Computed values

With r2SCAN with HSE06 band edges, we obtain for an Ar interstitial defect (Arᵢ) in alpha-Ga₂O₃ [R3̄c, No. 167] (remark: the carriers may be the host's own; a lower state may be missing; the guest may have taken a host atom's site) a highest stable charge q of 4 e.
With r2SCAN+rVV10, we obtain for antipolar orthorhombic Pbca HfO₂ with a lanthanum cation fraction of 6.25% and a compensating oxygen-vacancy concentration of 1.56% of O sites (in-plane lattice fixed to the polar phase's (111) plane at 0% biaxial strain, most stable orientation of this phase, one Hf₃₀La₂O₆₃ special quasirandom structure) (remark: not checked against measurements) a shortest edge length of the pseudo-cubic unit cell of 5.022 Å, a median of the three pseudocubic lattice parameters of 5.087 Å and a max(apc, bpc, cpc) of 5.253 Å.
Calculations on the band of the bend of OH bonded to Si (mixed with the Si-O stretch of OH bonded to Si; motion of the slab's own bonds; the 3rd highest in wavenumber of 3 such; 3 modes per cell) on SiO₂ (amorphous, surface OH: 4.1 nm⁻²) (supercell cross-section 1.5 nm²) with r2SCAN+rVV10 (remark: such values missed their lab check in r2SCAN+rVV10; one small patch, and a learned potential made the glass; less sure, as it couples to atoms that were held) yield a harmonic vibrational frequency (intensity-weighted average) of 857 cm⁻¹.
Calculations on [Y(NH₂O)(H₂O)₆]2+ (solvent: water) (distorted dodecahedral, singlet, ligand bound by 1 O on N and 1 amine N; ligand, in any protonation state: hydroxylamine) with B3LYP-D4/C-PCM with no outer waters yield a largest harmonic wavenumber of 3843 cm⁻¹.
With DFT (PBEsol), we obtain for the band of the umbrella of GeH3 bonded to Si (one mode per cell) at the reacting site after the step GeH4(g) → GeH3* + H* (at the two atoms of one dimer (bare Si and bare Sn)) on silicon (001) (clean, 2x1 reconstruction) (supercell cross-section 2.4 nm²) (remark: the product may have lower forms) a harmonic wavenumber of 724 cm⁻¹.
With PBEsol on r2SCAN geometries, we obtain for an excess Hf atom in non-crystalline TiSi (atom relaxed after insertion at the largest voids, unweighted mean over sites) (remark: not checked against measurements; a learned potential made the glass) an E_sol vs. bulk Hf of -0.17 eV.
With DFT (r2SCAN), we obtain for the P–P complex (P_N–P_N) in wurtzite GaN (defect charge +2, Cs point symmetry) a mean P–Ga distance (defect P to 3 Ga neighbours) of 2.254 Å and a total spin magnetic moment of 0 μ_B.
With DD-r2SCAN, we obtain for a Bi dopant on a Zr site (Bi_Zr) in baddeleyite (ZrO₂) (net magnetization 1 μB (q = 0), 0 μB (q = -1)) (remark: one charge is never the lowest (negative U)) a (0/−) CTL above the VBM of 2.23 eV and a (0/−) CTL below the CBM of 3.78 eV.